According to HSE06 ΔSCF on r²SCAN+rVV10 geometries, an O atom (bonded to Mo, and to Hf of the surface) of intact adsorbed MoO2Cl2 on hydroxylated monoclinic HfO2(001), with 7.6 bridging OH per nm² (coverage 0.95 per nm²) (remark: its lab check passed, but had no case like this) has an O 1s binding energy (referenced to the vacuum level of the adsorbate-free surface, calibrated to one measured line) of 536.18 eV and an O 1s relative binding energy (substrate line set to zero) of 0.87 eV.
According to PBEsol ΔSCF on r²SCAN+rVV10 geometries, an O atom (in C2H6O2Sb; bonded to C and Sb; accepting an H bond from O) of the adsorbed product of the step O-Sb(OEt)2* + H2O → O-Sb(OH)(OEt)* + EtOH (earlier: Sb(OEt)3 binds at O-H and loses OEt as EtOH) on α-cristobalite SiO2(101) with 4.9 Q³ silanols/nm² (at a coverage of 0.61/nm²) (remark: its lab check passed, but had no case like this; the product may have lower forms; less sure, as electrons probably drifted into a level that the hole pulls down) has an O 1s binding energy (referenced to the vacuum level of the adsorbate-free surface, calibrated to one measured line) of 537.78 eV and an O 1s relative binding energy (substrate line set to zero) of -0.16 eV.
According to r²SCAN ΔSCF on r²SCAN+rVV10 geometries, an O atom (in C4H10O2Sb; bonded to C and Sb; accepting an H bond from O; one of 2 alike) of the adsorbed product of the step O-H* + Sb(OEt)3 → O-Sb(OEt)2* + EtOH on hydroxylated α-Al2O3(0001), with 15.3 bridging OH per nm² (coverage 0.73 per nm²) (remark: its lab check passed, but had no case like this; the product may have lower forms; less sure, as electrons probably drifted into a level that the hole pulls down) has an O 1s binding energy (referenced to the vacuum level of the adsorbate-free surface, calibrated to one measured line) of 535.39 eV, an O 1s relative binding energy (substrate line set to zero) of 1.15 eV and a ΔBE_final(O 1s) vs. substrate peak of -0.07 eV.